Simulation summary

GaP in F-43m, #216, Ni in an interstitial site at the P core of the perfect 60° dislocation, Burgers vector 1/2⟨110⟩, line along ⟨110⟩, glide plane (111), core structure: glide set, with a 5/7 ring and a single period, one defect per 15.4 Å of line
functional: HSE06 on r²SCAN geometries
remark: not checked against measurements
lowest-formation-energy charge state in the dislocation core, E_F at midgap: 0.00 e
most stable charge state in the bulk with the Fermi level at mid-gap: 0.00 e
+2/0 charge-state transition energy at the dislocation core, referenced to the bulk valence band edge: 0.84 eV
(+1/0) transition level above the bulk valence band maximum for the defect in bulk material: 0.70 eV

O vacancy near the interface of orthorhombic HfO2(100) on amorphous SiO2, within orthorhombic-phase HfO2 at a distance of 0.3 Å from interface 1
functional: TASK
remark: one site in one model; the same calculation in HSE06 missed its lab check
trap energy above the o-HfO2 valence band maximum, +2/0 transition: 3.38 eV
trap energy above the o-HfO2 valence band maximum, 0/-1 transition: 4.66 eV
trap energy above the o-HfO2 valence band maximum, -1/-2 transition: 4.61 eV

amorphous In-Ga-O with In:Ga = 2:1, In atom (bonded to 5 O and 1 H; to 6 O without the defect; 2.17 Å from the defect) at an O vacancy holding two H (charge +2; as one H on metal and a hydroxyl; the missing O was bonded to 2 In and 1 Ga; nearest metals Ga at 1.9 Å, In at 2.2 Å, In at 2.2 Å, In at 3.4 Å and In at 3.7 Å)
functional: r²SCAN
remark: not checked against measurements; a learned potential made the glass; without the cell's charged background, about 0.2 eV higher per unit of positive charge; with the core hole its sign may differ
In 1s XPS binding energy shift (initial-state approximation) referenced to the mean of all In sites in the defect-free film: 0.09 eV
initial-state In 1s core-level binding energy shift relative to the same atom in the defect-free structure: 0.46 eV

gaseous NbF5(SMe2), name: (dimethyl sulfide)pentafluoroniobium
functional: binary-encounter-Bethe (BEB) theory on Hartree-Fock orbitals with an ωB97M-V threshold
remark: not checked against measurements
total EI cross section (100 eV): 15.7 Å²
total EI cross section (200 eV): 13.8 Å²
total EI cross section (500 eV): 8.81 Å²
total EI cross section (1000 eV): 5.54 Å²

rocksalt MgO, Ti_Mg–B_Mg center, charge +1, C1 symmetry, local vibrational mode: the 3rd highest of 4, mostly of atoms other than the defect's B
functional: HSE06 at r²SCAN's lattice
remark: its lab check passed, but had no case like this
harm. freq.: 883 1/cm

a-As2Se3, reaction As-Se + NH3 → As-NH2 + H-Se of one molecule with one As-Se bond, minimum from a search over such bonds
functional: rev-vdW-DF2 on r²SCAN+rVV10 geometries
remark: the same calculation in r2SCAN+rVV10 missed its lab check on reaction energies; a learned potential made the glass
reaction energy relative to the gas-phase molecule and the pristine glass (negative = exothermic): 0.47 eV

antipolar Pbca HfO2:La (La on 12.5% of cation sites, compensating O vacancies on 3.12% of O sites), adjacent cation planes normal to b of the polar phase filled with dopant in turn, relaxed lattice, Hf28La4O62 simulation cell
functional: HSE06 on r²SCAN+rVV10 geometries
remark: not checked against measurements
HOMO energy relative to the polar Pca2_1 phase, anion-aligned: 0.02 eV
CBO with respect to the polar Pca21 phase, aligned at the anions: -0.05 eV

the aqueous cleavage of the Si-O bond of Si(CH3)(OH)2-OSiH3 (a cluster model of a low-k organosilicate) by H2O2 (keeping its O-O bond), 3 further explicit waters, etchant at 1 mol/L, an alternative to the lowest path found, associative path
functional: LC-ωPBE-D3(BJ)/SMD//B3LYP-D4
remark: this method missed its lab check
Gibbs free energy barrier at 25 °C (largest rise from the reactants or any preceding minimum): 104.0 kJ/mol

Sn-doped AlP (F-43m, 7.6×10²⁰ cm⁻³, 3.12% of Al sites substituted), periodic neutral impurities, r2SCAN lattice of the undoped host, spin-orbit coupling neglected
functional: HSE06 on r²SCAN geometries
remark: not checked against measurements
E_F − E_CBM: 0.354 eV

cubic GaAs, Bi_Ga defect, N↑ − N↓ equivalent to 0 μB at q = +2 and 1 μB at q = +1
functional: HSE
remark: such values missed their lab check
relaxation energy in charge state +2, from the equilibrium geometry of charge state +1: 0.13 eV
Huang–Rhys factor S for relaxation in charge state +2 from the geometry of charge state +1: 5.9
effective harmonic phonon energy of the q = +2 potential energy curve in the +2/+1 configuration coordinate diagram: 20 meV
relaxation energy in charge state +1, from the equilibrium geometry of charge state +2: 0.13 eV
Huang–Rhys factor S for relaxation in charge state +1 from the geometry of charge state +2: 6.1
effective harmonic phonon energy of the q = +1 potential energy curve in the +2/+1 configuration coordinate diagram: 21 meV

amorphous In-Zn-O with In:Zn = 5:1, In atom (bonded to 6 O; 3.45 Å from the defect) at interstitial H (charge +1; as a hydroxyl; nearest metals In at 2.6 Å, In at 2.6 Å, In at 2.6 Å, In at 2.8 Å and In at 3.4 Å)
functional: r²SCAN
remark: such values missed their lab check, which had only other elements; a learned potential made the glass
¹¹⁵In C_Q: 164 MHz
quadrupolar asymmetry parameter η_Q: 0.64

W(110) (clean surface), C atom (in C6H15NSi; bonded to 3 H and C; one of 3 alike) of reacted SiH3(NiPr2) (split into C6H16NSi (on W) and H (on W)), surface coverage 0.88 nm⁻²
functional: r²SCAN ΔSCF on r²SCAN+rVV10 geometries
remark: not checked against measurements; other products may be lower; the hole is probably overscreened in this small cell; a charge-transfer final state, so the main line may lie higher
C 1s CLS (reference: C bonded to 3 H and C in SiH3(NiPr2) gas, adsorbate-free surface WF added): -0.21 eV

amorphous In-Zn-O with In:Zn = 1:1, O atom (bonded to 2 In and 2 Zn at 1.95 to 2.18 Å), defect-free quenched configuration #6
functional: r²SCAN
remark: such values missed their lab check; a learned potential made the glass
¹⁷O NMR quadrupolar coupling parameter C_Q: 2.31 MHz
quadrupolar asymmetry parameter η_Q: 0.50

bare Ta(110), reaction WCl4* → WCl3* + Cl* (further dissociation; following WCl5 → WCl4* + Cl*; the grafted W is bonded to four Ta of the surface), 1.23 nm² cell
functional: r²SCAN+rVV10
remark: not checked against measurements; the starting surface has a lower form
ΔE_r (product at best site found): -0.60 eV

bare amorphous Al2O3 substrate, Si atom (in C3H9Si; bonded to 3 C, and to O of the surface) of reacted SiMe3Cl (split into C3H9Si (on O) and Cl (on Al)), surface coverage 0.90 nm⁻²
functional: r²SCAN ΔSCF on r²SCAN+rVV10 geometries
remark: its lab check passed, but had no case like this; one small patch, and a learned potential made the glass; other products may be lower
Si 2p3/2 binding energy (referenced to the vacuum level of the adsorbate-free surface, calibrated to one measured line): 106.65 eV

amorphous mixed oxide of indium, gallium and zinc in the atomic proportions 2:3:1, Ga atom (bonded to 5 O; 3.62 Å from the defect) (the higher in shift of 2 such) at an O vacancy (charge 0; the missing O was bonded to 1 In and 2 Ga; nearest metals In at 1.3 Å, Ga at 1.8 Å, Ga at 2.4 Å, In at 3.3 Å and Zn at 3.5 Å)
functional: r²SCAN
remark: not checked against measurements; a learned potential made the glass; with the core hole its sign may differ
Ga 1s XPS binding energy shift (initial-state approximation) referenced to the mean of all Ga sites in the defect-free film: -0.04 eV
initial-state Ga 1s core-level binding energy shift relative to the same atom in the defect-free structure: 0.06 eV